According to r2SCAN+rVV10 shifted to the HSE06 gap, CuBaSbTe3 (P2_1/m, #11) has a refractive index n at 28° from [100] (λ = 589 nm) of 4.12, an index of refraction for b-polarized light (589 nm) of 4.56 and a refractive index (589 nm, 42° from c) of 5.00.
According to r2SCAN+U shifted to the HSE06 gap, MnLiNaO3 (C2/m, #12) has a refractive index at 589 nm normal to the ab plane of 2.08, a refractive index at 589 nm for light polarized along a of 2.28 and an index of refraction for b-polarized light (589 nm) of 2.30.
According to r2SCAN+rVV10 shifted to the HSE06 gap, MnSbSe2Br (Pnma, #62) has a refractive index at 589 nm for light polarized along a of 3.25, an index of refraction for b-polarized light (589 nm) of 3.84 and a refractive index n in the crystallographic c direction at λ = 589 nm of 3.57.
According to r2SCAN shifted to the HSE06 gap + SOC, CaSb2Te4 (R-3m, #166) has a n_o(589 nm) of 4.97 and a refractive index n in the crystallographic c direction at λ = 589 nm of 5.27.
According to r2SCAN shifted to the HSE06 gap, Na5TcO4F2 (Amm2) has a refractive index at 589 nm for light polarized along a of 1.66, an index of refraction for b-polarized light (589 nm) of 1.69 and a refractive index n in the crystallographic c direction at λ = 589 nm of 1.74.
At the r2SCAN shifted to the HSE06 gap level, Zn3Ag6F14 (P3, #143) shows a n_o(589 nm) of 0.41 and a refractive index n in the crystallographic c direction at λ = 589 nm of 1.63.
At the r2SCAN+rVV10 shifted to the HSE06 gap level, C11H18N2Sn (P-1, #2) shows an index of refraction at 589 nm along a principal axis tilted 51° from b of 1.65, a refractive index (589 nm, 35° from c) of 1.85 and an index of refraction at 589 nm along a principal axis tilted 46° from b of 1.96.
According to r2SCAN+U shifted to the HSE06 gap, Ni2FeTi3P6O24 (R3, #146) has a n_o(589 nm) of 1.92 and a refractive index n in the crystallographic c direction at λ = 589 nm of 1.87.
At the r2SCAN shifted to the HSE06 gap level, Li5GaO4 (Pbca) shows a refractive index at 589 nm for light polarized along a of 1.69, an index of refraction for b-polarized light (589 nm) of 1.67 and a refractive index n in the crystallographic c direction at λ = 589 nm of 1.68.
According to r2SCAN+rVV10 shifted to the HSE06 gap, MnAc2BaS5 (I4/mcm, #140) has a n_o(589 nm) of 2.55 and a refractive index n in the crystallographic c direction at λ = 589 nm of 2.58.
According to r2SCAN+rVV10 shifted to the HSE06 gap, Zr2CrIn2Se6 (C2/m, #12) has a refractive index (589 nm, 39° from c) of 3.70, a refractive index n at 22° from [100] (λ = 589 nm) of 3.78 and an index of refraction for b-polarized light (589 nm) of 3.93.
At the r2SCAN+rVV10 shifted to the HSE06 gap level, C9H10NO9Sm (P-1, #2) shows a refractive index n at 19° from [100] (λ = 589 nm) of 1.59, a refractive index (589 nm, 31° from c) of 1.75 and an index of refraction at 589 nm along a principal axis tilted 12° from b of 1.87.
At the r2SCAN+rVV10 shifted to the HSE06 gap level, C3H16F7N (P6_3, #173) shows a n_o(589 nm) of 1.40 and a refractive index n in the crystallographic c direction at λ = 589 nm of 1.36.
At the r2SCAN shifted to the HSE06 gap level, Li2Tl2NpS4 (C2/m) shows a refractive index (589 nm, 34° from c) of 2.56, an index of refraction for b-polarized light (589 nm) of 2.67 and a refractive index n at 55° from [100] (λ = 589 nm) of 2.72.
At the r2SCAN+rVV10 shifted to the HSE06 gap level, NpAgBaSe3 (Cmcm, #63) shows a refractive index at 589 nm for light polarized along a of 2.69, an index of refraction for b-polarized light (589 nm) of 2.76 and a refractive index n in the crystallographic c direction at λ = 589 nm of 2.93.
At the r2SCAN+rVV10 shifted to the HSE06 gap level, Sr3SbP (Pnma) shows a refractive index at 589 nm for light polarized along a of 3.62, an index of refraction for b-polarized light (589 nm) of 3.49 and a refractive index n in the crystallographic c direction at λ = 589 nm of 3.39.